Relaxed structures from a DFT study of atomic I adsorbed on Si-terminated tetragonal WSi2(112) precovered with 12.9 O per nm²

They can include metastable forms and reference structures, such as a clean host or a free molecule. Learned potentials proposed many of the starting structures, and made any amorphous part.

A slab (IO16Si60W24), relaxed in rev-vdW-DF2 with the first 48 atoms held:
101
Lattice="12.8777 0 0 -3.2607 9.6582 0 0 0 25" pbc="T T F"
Si 3.079 3.092 6
Si 9.518 3.092 6
Si -0.154 6.311 6
Si 6.285 6.311 6
Si 3.051 9.531 6
Si 9.49 9.531 6
Si 5.51 2.3 6.67
Si 11.949 2.3 6.67
Si 2.276 5.519 6.67
Si 8.715 5.519 6.67
Si -0.957 8.739 6.67
Si 5.482 8.739 6.67
W 1.479 1.485 7.322
W 7.918 1.485 7.322
W 4.685 4.705 7.322
W 11.124 4.705 7.322
W 1.451 7.924 7.322
W 7.89 7.924 7.322
Si 3.887 0.671 7.973
Si 10.326 0.671 7.973
Si 0.654 3.89 7.973
Si 7.093 3.89 7.973
Si 3.86 7.109 7.973
Si 10.299 7.109 7.973
Si 3.085 3.098 8.643
Si 9.524 3.098 8.643
Si -0.148 6.317 8.643
Si 6.29 6.317 8.643
Si 3.057 9.537 8.643
Si 9.496 9.537 8.643
W 5.493 2.283 9.294
W 11.932 2.283 9.294
W 2.26 5.503 9.294
W 8.699 5.503 9.294
W -0.973 8.722 9.294
W 5.465 8.722 9.294
Si 1.462 1.468 9.946
Si 7.901 1.468 9.946
Si 4.668 4.688 9.946
Si 11.107 4.688 9.946
Si 1.435 7.907 9.946
Si 7.874 7.907 9.946
Si 3.893 0.676 10.616
Si 10.332 0.676 10.616
Si 0.66 3.896 10.616
Si 7.099 3.896 10.616
Si 3.866 7.115 10.616
Si 10.304 7.115 10.616
W 3.081 3.093 11.225
W 9.512 3.083 11.187
W -0.142 6.319 11.218
W 6.278 6.315 11.193
W 3.059 9.525 11.201
W 9.492 9.538 11.221
Si 5.491 2.326 11.996
Si 8.68 5.557 12.013
Si -0.981 8.804 12.049
Si 11.847 2.234 12.052
Si 2.229 5.439 12.124
Si 5.423 8.674 12.052
Si 8.03 1.482 12.54
Si 4.805 4.702 12.522
Si 11.164 4.755 12.54
Si 1.578 1.595 12.626
Si 1.61 7.958 12.564
Si 7.994 7.962 12.565
W 7.198 3.853 13.125
W 10.363 7.121 13.127
W 10.292 0.577 13.226
W 3.977 0.704 13.184
W 0.501 3.901 13.21
W 3.944 6.977 13.277
O 5.847 0.734 14.501
O 9.073 3.858 14.48
O -0.655 7.118 14.561
Si 12.066 2.291 14.694
Si 6.894 5.641 14.706
O 5.846 6.913 14.688
Si -2.893 8.951 14.687
O 12.144 0.549 14.779
Si 2.465 8.769 14.772
Si 9.617 5.46 14.919
O 3.17 5.985 14.881
Si -0.159 8.724 14.95
Si 5.798 8.652 14.949
Si 9.411 2.239 14.981
Si 6.569 2.263 14.982
Si 3.792 2.404 15.08
Si 2.008 4.829 15.083
Si -0.447 5.474 15.085
O 4.061 8.444 15.055
O 2.785 3.493 15.738
O 8.184 5.954 15.686
O -1.593 9.275 15.678
O 7.969 1.945 15.84
O 10.839 2.515 15.824
O 5.218 2.668 15.893
O 10.956 5.288 15.881
O 1.262 8.466 15.87
O 0.841 5.431 16.14
I 6.531 8.811 17.318

A slab (IO16Si60W24), relaxed in rev-vdW-DF2 with the first 48 atoms held:
101
Lattice="12.8777 0 0 -3.2607 9.6582 0 0 0 25" pbc="T T F"
Si 3.079 3.092 6
Si 9.518 3.092 6
Si -0.154 6.311 6
Si 6.285 6.311 6
Si 3.051 9.531 6
Si 9.49 9.531 6
Si 5.51 2.3 6.67
Si 11.949 2.3 6.67
Si 2.276 5.519 6.67
Si 8.715 5.519 6.67
Si -0.957 8.739 6.67
Si 5.482 8.739 6.67
W 1.479 1.485 7.322
W 7.918 1.485 7.322
W 4.685 4.705 7.322
W 11.124 4.705 7.322
W 1.451 7.924 7.322
W 7.89 7.924 7.322
Si 3.887 0.671 7.973
Si 10.326 0.671 7.973
Si 0.654 3.89 7.973
Si 7.093 3.89 7.973
Si 3.86 7.109 7.973
Si 10.299 7.109 7.973
Si 3.085 3.098 8.643
Si 9.524 3.098 8.643
Si -0.148 6.317 8.643
Si 6.29 6.317 8.643
Si 3.057 9.537 8.643
Si 9.496 9.537 8.643
W 5.493 2.283 9.294
W 11.932 2.283 9.294
W 2.26 5.503 9.294
W 8.699 5.503 9.294
W -0.973 8.722 9.294
W 5.465 8.722 9.294
Si 1.462 1.468 9.946
Si 7.901 1.468 9.946
Si 4.668 4.688 9.946
Si 11.107 4.688 9.946
Si 1.435 7.907 9.946
Si 7.874 7.907 9.946
Si 3.893 0.676 10.616
Si 10.332 0.676 10.616
Si 0.66 3.896 10.616
Si 7.099 3.896 10.616
Si 3.866 7.115 10.616
Si 10.304 7.115 10.616
W 9.524 3.083 11.183
W -0.159 6.327 11.188
W 6.274 6.326 11.223
W 3.064 9.53 11.182
W 9.499 9.536 11.212
W 3.108 3.122 11.252
Si 5.538 2.296 12.015
Si 8.7 5.568 12.023
Si 11.848 2.213 12.072
Si 2.151 5.483 12.054
Si -0.972 8.822 12.063
Si 5.373 8.665 12.154
Si 4.909 4.631 12.496
Si 11.18 4.751 12.535
Si 1.577 7.952 12.541
Si 8.071 1.478 12.553
Si 8.031 7.955 12.599
Si 1.652 1.595 12.662
W 7.247 3.845 13.135
W 10.41 7.117 13.134
W 10.318 0.543 13.246
W 4.048 0.677 13.178
W 0.523 3.874 13.179
W 3.783 6.94 13.257
O 6.035 0.631 14.447
O 9.159 3.852 14.459
O -0.517 7.085 14.556
Si -0.695 2.275 14.692
O 12.359 0.567 14.777
Si 6.913 5.657 14.753
O 3.206 5.848 14.758
O 5.888 6.947 14.848
Si -2.728 8.918 14.797
Si 9.676 5.449 14.926
Si 6.675 2.178 14.984
Si 9.504 2.238 14.982
Si 0.088 8.659 14.959
Si 2.974 8.691 14.972
Si 3.907 2.316 15.103
Si 2.034 4.661 15.053
Si -0.373 5.447 15.07
Si 5.949 8.659 15.211
O 8.245 5.91 15.697
O -1.366 9.218 15.704
O 10.948 2.503 15.805
O 2.922 3.432 15.76
O 1.526 8.419 15.813
O 4.384 8.785 15.838
O 8.082 1.976 15.861
O 5.331 2.545 15.918
O 11.03 5.281 15.872
O 0.925 5.345 16.119
I 7.33 8.771 17.303

A slab (IO16Si60W24), relaxed in rev-vdW-DF2 with the first 48 atoms held:
101
Lattice="12.8777 0 0 -3.2607 9.6582 0 0 0 25" pbc="T T F"
Si 3.079 3.092 6
Si 9.518 3.092 6
Si -0.154 6.311 6
Si 6.285 6.311 6
Si 3.051 9.531 6
Si 9.49 9.531 6
Si 5.51 2.3 6.67
Si 11.949 2.3 6.67
Si 2.276 5.519 6.67
Si 8.715 5.519 6.67
Si -0.957 8.739 6.67
Si 5.482 8.739 6.67
W 1.479 1.485 7.322
W 7.918 1.485 7.322
W 4.685 4.705 7.322
W 11.124 4.705 7.322
W 1.451 7.924 7.322
W 7.89 7.924 7.322
Si 3.887 0.671 7.973
Si 10.326 0.671 7.973
Si 0.654 3.89 7.973
Si 7.093 3.89 7.973
Si 3.86 7.109 7.973
Si 10.299 7.109 7.973
Si 3.085 3.098 8.643
Si 9.524 3.098 8.643
Si -0.148 6.317 8.643
Si 6.29 6.317 8.643
Si 3.057 9.537 8.643
Si 9.496 9.537 8.643
W 5.493 2.283 9.294
W 11.932 2.283 9.294
W 2.26 5.503 9.294
W 8.699 5.503 9.294
W -0.973 8.722 9.294
W 5.465 8.722 9.294
Si 1.462 1.468 9.946
Si 7.901 1.468 9.946
Si 4.668 4.688 9.946
Si 11.107 4.688 9.946
Si 1.435 7.907 9.946
Si 7.874 7.907 9.946
Si 3.893 0.676 10.616
Si 10.332 0.676 10.616
Si 0.66 3.896 10.616
Si 7.099 3.896 10.616
Si 3.866 7.115 10.616
Si 10.304 7.115 10.616
W 9.512 3.09 11.176
W -0.156 6.329 11.198
W 6.274 6.325 11.236
W 3.066 9.518 11.194
W 3.067 3.078 11.253
W 9.498 9.528 11.269
Si 5.487 2.307 12.046
Si 11.841 2.324 11.974
Si 2.173 5.46 12.01
Si 8.705 5.535 12.02
Si -0.892 8.756 11.971
Si 5.397 8.68 12.121
Si 8.033 1.522 12.544
Si 4.83 4.686 12.52
Si 11.152 4.822 12.534
Si 7.945 7.905 12.557
Si 1.592 7.954 12.556
Si 1.679 1.627 12.881
W 4.024 0.642 13.208
W 10.347 0.656 13.18
W 0.492 3.938 13.192
W 7.195 3.861 13.17
W 10.361 7.172 13.168
W 3.825 7.003 13.267
Si 12.781 0.137 13.781
O 5.995 0.565 14.489
O 9.105 3.86 14.488
Si 11.982 2.366 14.565
O -0.602 7.133 14.684
O -2.792 8.555 14.669
O 3.16 5.914 14.755
Si 6.948 5.586 14.893
Si 6.575 2.146 15.005
Si 9.422 2.24 14.977
Si 9.669 5.433 14.955
Si 5.378 8.317 15.046
Si 0.143 8.618 15.002
O 6.548 9.414 15.007
Si 2.044 4.698 15.063
Si -0.379 5.461 15.107
Si 2.935 8.635 15.062
Si 3.768 2.147 15.345
O 5.869 6.754 15.26
O 8.021 1.908 15.826
O 10.861 2.441 15.831
O 2.921 3.484 15.765
O 8.294 5.909 15.795
O 1.541 8.25 15.84
O 11.022 5.243 15.886
O 5.273 2.439 16.01
O 0.915 5.335 16.147
O 4.199 8.682 16.146
I 2.392 0.382 17.016

A slab (IO16Si60W24), relaxed in rev-vdW-DF2 with the first 48 atoms held:
101
Lattice="12.8777 0 0 -3.2607 9.6582 0 0 0 25" pbc="T T F"
Si 3.079 3.092 6
Si 9.518 3.092 6
Si -0.154 6.311 6
Si 6.285 6.311 6
Si 3.051 9.531 6
Si 9.49 9.531 6
Si 5.51 2.3 6.67
Si 11.949 2.3 6.67
Si 2.276 5.519 6.67
Si 8.715 5.519 6.67
Si -0.957 8.739 6.67
Si 5.482 8.739 6.67
W 1.479 1.485 7.322
W 7.918 1.485 7.322
W 4.685 4.705 7.322
W 11.124 4.705 7.322
W 1.451 7.924 7.322
W 7.89 7.924 7.322
Si 3.887 0.671 7.973
Si 10.326 0.671 7.973
Si 0.654 3.89 7.973
Si 7.093 3.89 7.973
Si 3.86 7.109 7.973
Si 10.299 7.109 7.973
Si 3.085 3.098 8.643
Si 9.524 3.098 8.643
Si -0.148 6.317 8.643
Si 6.29 6.317 8.643
Si 3.057 9.537 8.643
Si 9.496 9.537 8.643
W 5.493 2.283 9.294
W 11.932 2.283 9.294
W 2.26 5.503 9.294
W 8.699 5.503 9.294
W -0.973 8.722 9.294
W 5.465 8.722 9.294
Si 1.462 1.468 9.946
Si 7.901 1.468 9.946
Si 4.668 4.688 9.946
Si 11.107 4.688 9.946
Si 1.435 7.907 9.946
Si 7.874 7.907 9.946
Si 3.893 0.676 10.616
Si 10.332 0.676 10.616
Si 0.66 3.896 10.616
Si 7.099 3.896 10.616
Si 3.866 7.115 10.616
Si 10.304 7.115 10.616
W 3.061 3.1 11.239
W 9.518 3.086 11.201
W -0.135 6.313 11.213
W 6.271 6.307 11.212
W 3.054 9.522 11.209
W 9.493 9.535 11.294
Si 11.868 2.241 11.996
Si 5.459 2.327 12.017
Si 8.71 5.507 12.003
Si 5.409 8.68 12.044
Si -0.966 8.76 12.003
Si 2.197 5.457 12.072
Si 8 1.523 12.52
Si 4.8 4.7 12.54
Si 11.2 4.784 12.547
Si 1.615 7.923 12.536
Si 7.9 7.876 12.488
Si 1.555 1.538 12.575
W 7.166 3.859 13.141
W 10.331 7.128 13.134
W 3.959 0.675 13.204
W 0.529 3.917 13.241
W 3.892 7.033 13.229
W 10.286 0.554 13.253
Si 9.236 9.096 14.101
O 5.898 0.644 14.506
O 9.091 3.866 14.502
Si 6.871 5.671 14.723
Si 5.611 8.634 14.681
Si 9.082 2.227 14.799
O 5.817 6.945 14.826
O -0.71 7.194 14.772
Si 0.335 8.498 14.775
O -0.031 3.011 14.947
Si 9.611 5.485 14.934
O 3.216 6.094 14.937
Si 6.429 2.239 14.956
Si 3.707 2.418 14.968
Si 3.058 8.702 14.976
Si 2.015 5.023 15.075
Si -0.46 5.499 15.121
O -0.015 0.391 15.44
O 10.574 1.745 15.383
O 2.679 3.551 15.505
O 8.17 5.944 15.715
Si 12.185 1.84 15.82
O 1.635 8.284 15.787
O 7.826 2.014 15.862
O 5.082 2.648 15.861
O 10.959 5.167 15.881
O 4.447 8.917 15.877
O 0.835 5.467 16.175
I -0.507 2.239 18.19
